DFT results

formula  symmetry  case  functional  remark  result  measured
lanthanum nickel indium oxide La2NiInO6  P-1  -  r2SCAN+U  -  formation energy -2.65 eV/atom  -
zinc tungsten oxide Zn2W3O8  P6_3mc  -  r2SCANh  -  calculated band gap 2.86 eV  -
copper cobalt scandium oxide Cu2CoScO5  P6_3mc  -  r2SCAN+U  -  density 5.15 g/cm³; energy above competing phases 163 meV/atom; states at Fermi level 0.24 per eV per atom  -
magnesium tantalum oxide MgTaO3  P-1  without spin polarization  r2SCAN  -  density 7.55 g/cm³; cohesive energy 6.52 eV/atom  -
Ti4CrFeC4H2  P4mm  -  r2SCAN  -  density 5.06 g/cm³; energy above competing phases 90 meV/atom; cohesive energy 5.78 eV/atom; states at Fermi level 0.27 per eV per atom  -
copper iron scandium oxide Cu2FeSc3O7  R3m  -  r2SCAN+U  -  bulk modulus 167 GPa  -
Cr3BO6  Pnma  -  r2SCAN  -  formation energy -2.46 eV/atom  -
tin molybdenum oxide Sn2MoO4  Pbam  -  r2SCAN+rVV10  -  density 6.25 g/cm³; energy above competing phases 56 meV/atom; cohesive energy 5.18 eV/atom  -
CsCl-type VMn  -  -  r2SCAN  -  density 6.68 g/cm³; energy above competing phases -57 meV/atom; cohesive energy 4.17 eV/atom; states at Fermi level 0.62 per eV per atom  -
aluminum molybdenum selenide Al2MoSe4  P6_3/mmc  -  r2SCAN+rVV10  the magnetic order is undecided  largest atomic moment 1.54 μB; magnetisation 0.00 T; lead of parallel spins over the best other order 0.0 meV per magnetic atom  -
KNa2P  Fm-3m  -  LAK  -  volume 22.4 Å³/atom  -
gadolinium ruthenium oxide Gd2RuO5  C2/m  -  r2SCAN  -  formation energy -2.80 eV/atom  -
PbF2  Fm-3m  -  HSE06  -  calculated band gap 5.73 eV  band gap = 5.0 eV (cubic)
Sm2PdGeRu2O12  P312  -  r2SCAN+rVV10  -  formation energy -1.94 eV/atom  -
Cr4InGeC2  P6_3/mmc  double counting: fixed, bands: pbesol, kelvin: 600  PBEsol+DMFT at 600 K with a fixed double counting  -  magnetic ions' share of the states at the poorer edge of the gap by DMFT, taken as 0 if there is no gap or a wide band sets it 0.00 %  -
calcium hafnium germanide Ca3Hf2Ge  P4/nmm  -  r2SCAN  -  formation energy -0.09 eV/atom  -
Sr2ZnGeS5  Pbca  -  r2SCAN+rVV10  -  density 3.77 g/cm³; energy above competing phases 10 meV/atom; cohesive energy 4.27 eV/atom  -
iron chromium oxide FeCrO3  R-3  -  r2SCAN linear response  -  Curie-Weiss temperature by linear response -901 K  -
cesium iron oxide CsFeO2  P2_12_12_1  -  r2SCAN+U  -  volume 18.7 Å³/atom  -
FeGa2  Fddd  -  r2SCAN  -  formation energy -0.01 eV/atom  -
manganese iron ruthenium oxide MnFeRuO6  Pmn2_1  -  r2SCAN+U  -  bulk modulus 201 GPa  -
lanthanum silver oxide La3AgO5  P2_1/m  -  r2SCAN  -  volume 18.0 Å³/atom  -
lithium strontium phosphide LiSrP  P-6m2  -  r2SCAN  -  density 3.09 g/cm³; energy above competing phases 89 meV/atom; cohesive energy 3.32 eV/atom  -
Zr2GeN4  P4_2/nmc  -  r2SCAN  -  formation energy -1.21 eV/atom  -